Simulation summary

When the gallium aluminum arsenide Ga2AlAs3 [P3m1, no. 156] is calculated with LAK (remark: doubtful: it includes the strain energy of another functional's geometry), the ΔH_f is -0.51 eV/atom.
We ran LDA on Mg2Zn2SSeTe2 [P4mm] (1 + 1 superlattice) (remark: doubtful: it includes the strain energy of another functional's geometry) and found that its ΔH_f is -0.64 eV/atom.
When MAX-phase V2GaN is calculated with SCAN (remark: doubtful: it includes the strain energy of another functional's geometry), the ΔH_f is -0.86 eV/atom.
We ran GGA-PBE on Ti2TaNbMo4 [P2/m] (1 + 1 superlattice) and found that its ΔH_f is -0.07 eV/atom.
When a two-dimensional structure of Bi2SeTe2 is calculated with LDA, the ΔH_f is -0.22 eV/atom.
We ran PET-OMAD-S (machine-learned potential) on Ti6AlInC2 [Pmma] (2 + 2 superlattice) and found that its ΔH_f is -0.64 eV/atom.
We ran PET-MAD-S 1.6 (machine-learned potential) on Ge2NbSiC2Sn2 [P3m1] (2 + 2 superlattice) and found that its ΔH_f is 0.49 eV/atom.
When Mo2TeSSe2 [R3m, no. 160] (m/n superlattice, m = 2, n = 2) is calculated with PBE+D3(BJ), the ΔH_f is -0.62 eV/atom.
When a sheet of ScSbTe3 is calculated with r²SCAN+rVV10 (remark: doubtful: it includes the strain energy of another functional's geometry), the ΔH_f is -0.70 eV/atom.
We ran GGA-PBEsol on the yttrium rhodium arsenide YRhAs [I41md, no. 109] and found that its ΔH_f is -1.11 eV/atom.
When the sodium silver oxide NaAgO [P4/nmm, no. 129] (m/n superlattice, m = 1, n = 1) is calculated with r²SCAN, the ΔH_f is -0.69 eV/atom.
We ran GGA-PBEsol on TiVCN [P4/mmm] and found that its ΔH_f is -1.14 eV/atom.
When Fe2SiP [Pmc21, no. 26] is calculated with r²SCAN (remark: doubtful: it includes the strain energy of another functional's geometry), the ΔH_f is -0.22 eV/atom.
When the ruthenium cobalt zinc silicide RuCoZnSi [F-43m, no. 216] is calculated with GGA-PBEsol, the ΔH_f is -0.39 eV/atom.
We ran GGA-PBE on the manganese iron nickel germanide MnFeNi2Ge2 [P-6m2, no. 187] (m/n superlattice, m = 2, n = 2) and found that its ΔH_f is -0.19 eV/atom.
When BaSrZr2O6 [P4/mmm] is calculated with GGA-PBE, the ΔH_f is -3.28 eV/atom.
When the bismuth scandium aluminum oxide Bi2ScAlO6 [R3, no. 146] (m/n superlattice, m = 2, n = 2) is calculated with LAK (remark: doubtful: it includes the strain energy of another functional's geometry), the ΔH_f is -2.43 eV/atom.
When intermetallic Fe4PdPtNi2 [P4/mmm, no. 123] (m/n superlattice, m = 1, n = 1) is calculated with LAK (remark: doubtful: it includes the strain energy of another functional's geometry), the ΔH_f is -0.12 eV/atom.
When Hg2PbGeO6 [R32] (2 + 2 superlattice) is calculated with MACE-MPA-0 (machine-learned potential), the ΔH_f is -0.90 eV/atom.
We ran GGA-PBEsol on the scandium indium aluminum nitride ScInAlN3 [P3m1, no. 156] and found that its ΔH_f is -1.01 eV/atom.
When PtNiGe2 [Pmn21] is calculated with r²SCAN+rVV10 (remark: doubtful: it includes the strain energy of another functional's geometry), the ΔH_f is -0.38 eV/atom.
When Hf2ZrCN2 [P3m1] is calculated with GGA-PBEsol, the ΔH_f is -1.69 eV/atom.
When the hafnium tungsten nitride HfWN2 [P-6m2, no. 187] is calculated with GGA-PBEsol, the ΔH_f is -0.99 eV/atom.
When Ga2AlBP4 [Pm, no. 6] is calculated with PET-OMAD-S (machine-learned potential), the ΔH_f is -0.31 eV/atom.